First-principles data

With PBEsol+D3(BJ), we obtain for RbCd4P2As [R-3m] a lowest ω_opt(Γ) (< 0 if imaginary) of 42.37 cm^-1.
Calculations on MnNiPdS6 [P312] with rVV10 (remark: not the ground state; doubtful: it relaxed to a cell whose proportions differ from the given one's by over 8%) yield a lowest ω_opt(Γ) (< 0 if imaginary) of 130.0 cm^-1.
With r2SCAN+rVV10, we obtain for SnWS2Se2 [P-6m2] a lowest ω_opt(Γ) (< 0 if imaginary) of -43.04 cm^-1.
Calculations on CdZn3O4 [P-4m2] (+0.5% [001] uniaxial strain) with PBEsol yield a lowest ω_opt(Γ) (< 0 if imaginary) of 62.92 cm^-1.